First-principles data

* SrMgSn₂Se₄ (space group Cmmm), +3% equibiaxial strain in (100): r2SCAN-L (remark: doubtful) n(589 nm) 4.009, imaginary refractive index (589 nm) 2.528
* PdTa2Se6 (space group C2/m), on the lattice of PdV2Se6: optPBE-vdW density of electronic states g(E) within roughly 0.2 eV on either side of the Fermi level 0.470 states/eV per atom
* Nb3Au (space group Pm-3n), -1.2% biaxial strain in the (001) plane: DFT (PBEsol) density of electronic states g(E) within roughly 0.2 eV on either side of the Fermi level 1.420 states/eV per atom, strain energy 6.505 meV/atom, average in-plane normal stress (+ tensile, − compressive) -5.194 GPa
* TaSnSe4 (space group P-3m1): HSE06+D3(BJ) density of electronic states g(E) within roughly 0.2 eV on either side of the Fermi level 0.276 states/eV per atom